{"formula": "orthorhombic AuCuSn₂", "sg": "Pmma", "case": "under uniaxial strain of +3% in the [010] direction, other dimensions fixed", "xc": "PBE+rVV10L", "average DOS within approximately ±0.2 eV of the Fermi level [states/eV per atom]": 0.376}
{"formula": "trigonal WAlN₂", "sg": "P3m1", "xc": "r2SCAN+D3(BJ)-ATM", "E_form [eV per atom]": -0.55}
{"formula": "monoclinic NbS₂Cl₂", "sg": "C2/m", "case": "uniaxial [001] strain of -1.2%", "xc": "WC", "calculated energy gap [eV]": 1.32, "expt.": "unstrained NbS2Cl2 (C2/m): band gap = 1.89 eV (single crystal, 298 K, indirect, optical absorption)"}
{"formula": "PdAuSn8", "sg": "C222", "case": "+2% biaxial strain in the (001) plane", "xc": "DFT (PBE)", "volume per atom [Å³/atom]": 26.0}